Compound, Symmetry, System, Method, Result
SrCaCu₂O₄, I4/mmm, -, N12, average DOS within approximately ±0.4 eV of the Fermi level 0.200 states/eV per atom; G_Hill 68.97 GPa; E_Hill 174.6 GPa; Hill-averaged Poisson ratio 0.266; vL (polycrystal) 6.339 km s⁻¹; polycrystalline transverse sound velocity 3.580 km s⁻¹
W₃SnS₄Se₄, Pm, "sulfur-site chlorine (site 1 of 4), substitution level 1/8", r2SCAN+D3(BJ), average DOS within approximately ±0.4 eV of the Fermi level 0.240 states/eV per atom
CaAu₁₀Cu₂, P1̄, "neutral antisite gold on the copper sublattice, 26 atoms/cell", GGA-PBEsol, average DOS within approximately ±0.4 eV of the Fermi level 0.275 states/eV per atom
A15 Ti₃Pt, -, "titanium-site iridium, substitution level 1/24", r2SCAN+SOC, average DOS within approximately ±0.4 eV of the Fermi level 1.014 states/eV per atom
La₇Bi₂SbN₂, I4/mmm, "bismuth-site silicon, substitution level 1/4", r2SCAN meta-GGA, average DOS within approximately ±0.4 eV of the Fermi level 0.710 states/eV per atom
YNi6Ge6, P-31m, "neutral Ge vacancy (site 1 of 3), 39-atom cell", r2SCAN meta-GGA, average DOS within approximately ±0.4 eV of the Fermi level 0.566 states/eV per atom
Co₃Si₂Ge, P3̄m1, -, GGA-PBEsol, average DOS within approximately ±0.4 eV of the Fermi level 0.708 states/eV per atom; spin polarisation in the vicinity of the Fermi level -34.85 %; maximum zone-centre vibrational frequency of the computational cell 315.2 cm⁻¹; largest on-site spin moment 0.554 Bohr magnetons
PdAuSnBi, P3m1, "neutral antisite palladium on the gold sublattice, 36 atoms/cell", optB88-vdW, average DOS within approximately ±0.4 eV of the Fermi level 0.466 states/eV per atom